Computed values

formula & case & functional & remark & result \\
\hline
TiN(111), with a full layer of O in the places of the next N, and H on one O in three, carrying the product of O-H* + Mo(NMe2)4 → O-Mo(NMe2)3* + HNMe2 & reaction Mo(NMe2)3* + H2 → MoH(NMe2)2* + HNMe2, 0.93 nm² cell & r2SCAN+rVV10 & the precursor's own reaction is doubtful & Bader charge of the reacting Mo atom at the transition state 2.01 e; Bader charge of the reacting N atom at the transition state -1.15 e \\
amorphous SiO$_{2}$ with 4.1×10¹⁴ OH/cm² & reaction O-H* + Ir(acac)3 → O-Ir(acac)2* + Hacac (Ir(acac)3 = tris(acetylacetonato)iridium) at a full inhibitor layer of (dimethylamino)trimethylsilane (bound by SiMe3(NMe2) + H* → SiC3H9* + C2H7N; 2.8 per nm²), less one molecule per cell,, 1.45 nm² cell, gas at 10 Pa & transition-state theory on HSE06-D3(BJ)//r2SCAN+rVV10 & not checked against measurements; from a constrained structure, not a true saddle; one patch of a glass that a learned potential made; the slab has a lower form; the top may be a constrained point on the way into the layer; with estimated vibrations & Arrhenius activation energy of the reaction from the adsorbed state (250 °C) 1.64 eV; log10 of the rate constant of the reaction from the adsorbed state in s⁻¹ (250 °C) -5.3; log10 of the reverse rate constant in s⁻¹ (250 °C) 10.5; log10 of the reaction probability per collision (250 °C) -16.6 \\
amorphous Ta2O5 with 4.7 OH per nm², carrying the product of O-H* + Ru(acac)3 → O-Ru(acac)2* + Hacac & reaction Ru(acac)2* + H2 → RuH(acac)* + Hacac, 1.27 nm² cell & rev-vdW-DF2//r2SCAN+rVV10 & not checked against measurements; a higher saddle may lie on the way; a structure isn't fully relaxed; an unconfirmed saddle; one patch of a glass that a learned potential made; the slab has a lower form & transition-state energy (relative to the separated reactants) 0.78 eV \\
Ru(0001) (clean surface) & bis(diethylamino)silane adsorbed on a full inhibitor layer of butanethiol (bound by BuSH → C4H9S* + ½ H2; 5.7 per nm²), 1.57 nm² cell & r2SCAN+rVV10 & - & shortest distance from the molecule's H to an inhibitor's H 2.18 Å; height of the precursor's Si above the undisturbed layer's top heavy atom 3.6 Å; net Bader charge of the adsorbed molecule 0.01 e \\
amorphous Al2O3 with 7.2 F per nm² & reaction Hf(MeCp)2Me(OMe) → Hf(MeCp)2(OMe)* + Me* (Hf(MeCp)2Me(OMe) = methoxo(methyl)bis(methylcyclopentadienyl)hafnium), 2.22 nm² cell, gas at 10 Pa & transition-state theory on r2SCAN+rVV10 & this method missed its lab check on sticking probabilities; a lower path may exist; a structure isn't fully relaxed; one patch of a glass that a learned potential made; the product can fall back, so it assumes a further step that takes 1 s; the slab has a lower form; with estimated vibrations & log10 of the net rate per site in s⁻¹, ignoring competing reactions (150 °C) -9.8; log10 of the net rate per site in s⁻¹, ignoring competing reactions (250 °C) -7.9; log10 of the net rate per site in s⁻¹, ignoring competing reactions (350 °C) -6.9; log10 of the net rate per site in s⁻¹, ignoring competing reactions (450 °C) -7.9 \\
Cu(111) (clean surface) & reaction Ru(EtCp)2 → C14H17Ru* + H* (by C-H scission; Ru(EtCp)2 = bis(ethylcyclopentadienyl)ruthenium) at a full inhibitor layer of thiophene (bound by thiophene → C4H3S* + ½ H2; 4.7 per nm²), 1.48 nm² cell, gas at 10 Pa & transition-state theory on r2SCAN+rVV10 & not checked against measurements; a higher saddle may lie on the way; an unconfirmed saddle; the inhibitors move aside, over an unknown barrier; with estimated vibrations & Arrhenius activation energy of the reaction from the adsorbed state (250 °C) 2.71 eV; log10 of the prefactor of the reaction from the adsorbed state in s⁻¹ (250 °C) 13.9; log10 of the rate constant of the reaction from the adsorbed state in s⁻¹ (250 °C) -12.3; log10 of the reverse rate constant in s⁻¹ (250 °C) 5.2; log10 of the reaction probability per collision (250 °C) -23.5 \\
amorphous HfO$_{2}$ with 6.7×10¹⁴ OH/cm² & H2O adsorbed on a full inhibitor layer of isopropanol (bound by iPrOH + OH* → C3H7O* + H2O; 5.0 per nm²), 1.19 nm² cell & r2SCAN+rVV10 & this method missed its lab check on layers' densities and losses; one patch of a glass that a learned potential made & molecular adsorption energy (negative if bound) -0.82 eV \\
θ-TaN(0001), with a full layer of NH in the places of the next N & (dimethylamino)trimethylsilane adsorbed, 0.89 nm² cell & transition-state theory on r2SCAN+rVV10 & not checked against measurements; a structure isn't fully relaxed & Arrhenius activation energy of molecular desorption (250 °C) 0.57 eV; log10 of the prefactor of molecular desorption in s⁻¹ (250 °C) 17.4; log10 of the rate constant of molecular desorption in s⁻¹ (150 °C) 10.6; log10 of the rate constant of molecular desorption in s⁻¹ (250 °C) 12.0; log10 of the rate constant of molecular desorption in s⁻¹ (350 °C) 12.8 \\
Co(0001) (clean surface) & dicarbonyl(cyclopentadienyl)cobalt adsorbed on a full inhibitor layer of butanethiol (bound by BuSH → C4H9S* + ½ H2; 6.1 per nm²), 1.47 nm² cell & rev-vdW-DF2//r2SCAN+rVV10 & not checked against measurements & molecular adsorption energy (negative if bound) -0.30 eV \\
bare W(110) & MoCl5 adsorbed on a full inhibitor layer of (dimethylamino)dimethyl(3,3,3-trifluoropropyl)silane (bound by SiMe2(C2H4CF3)(NMe2) → SiC6H13NF3* + CH3*; 1.3 per nm²), 1.48 nm² cell & optB88-vdW//r2SCAN+rVV10 & not checked against measurements; the inhibitors move aside, over an unknown barrier & molecular adsorption energy (negative if bound) -5.25 eV \\
native oxide of tungsten, modeled as amorphous WO$_{3}$ with 4.1 OH per nm² & reaction Ru(tmm)(CO)3 → Ru(tmm)(CO)2* + CO (Ru(tmm)(CO)3 = tricarbonyl(trimethylenemethane)ruthenium) at a full inhibitor layer of 3-hexyne (bound by hexyne + H* → C6H11*; 2.7 per nm²), 1.46 nm² cell & HSE06-D3(BJ)//r2SCAN+rVV10 & not checked against measurements; from a constrained structure, not a true saddle; one patch of a glass that a learned potential made & transition-state energy (relative to the separated reactants) 1.83 eV; activation barrier (from the adsorbed state) 2.53 eV; shift of the transition-state energy by the inhibitor (inhibited less uninhibited surface, each at its best site) 0.78 eV \\
Si(100)(2×1) saturated with one OH/H pair per dimer (all OH on one side of the row) & reaction O-[C3H9Si]* + Hf(NMe2)4 → O-Hf(NMe2)3* + [C3H9Si]NMe2 (Hf(NMe2)4 = tetrakis(dimethylamido)hafnium) at a full inhibitor layer of (dimethylamino)trimethylsilane (bound by SiMe3(NMe2) + H* → SiC3H9* + C2H7N; 3.4 per nm²), 1.18 nm² cell & HSE06-D3(BJ)//r2SCAN+rVV10 & not checked against measurements; from a constrained structure, not a true saddle & transition-state energy (relative to the separated reactants) 3.83 eV; activation barrier (from the adsorbed state) 4.45 eV \\
amorphous Si3N4 with 4.3 NH2 and 4.3 NH per nm² & reaction Si(NCO)4 → SiC4N4O4* (in which the surface's Si-N bond parts), 1.16 nm² cell & r2SCAN+rVV10 & this method missed its lab check on barriers; its edge-sharing tetrahedra may be unusually reactive; one patch of a glass that a learned potential made; the reference surface relaxed to a lower form; the slab has a lower form; the surface rearranged as it relaxed & transition-state energy (relative to the separated reactants) -0.13 eV \\